- triclinic SrCo2(PO4)2 in No. 2: r²SCAN+U and HSE06 electronic permittivity 2.70, ionic permittivity 3.95, refractive index 1.64, birefringence 0.040, reflectance below the gap 0.059, electronic polarisability 15.3 Å³ per formula unit
- orthorhombic Ba3SrGe2 in No. 72, conduction-band electrons: r²SCAN + spin-orbit coupling (remark: The undoped crystal's own electrons and holes change the coefficient by 10 μV/K or more up to 10¹⁸ per cm³ at 300 K, up to 10¹⁹ at 600 K and up to 10²⁰ at 900 K, and the second set's often at heavier doping and lower temperature too. Those values hang on the gap, and on giving electrons and holes the same relaxation time. r2SCAN usually makes a gap too narrow. HSE06 gives these bands a gap of 0.24 eV) Seebeck coefficient at 600 K (doping 1e+18 per cm³) -62 μV/K, Seebeck coefficient at 600 K (doping 1e+19 per cm³) -132 μV/K, Seebeck coefficient at 600 K (doping 1e+20 per cm³) -92 μV/K, Seebeck coefficient at 600 K (doping 1e+21 per cm³) -69 μV/K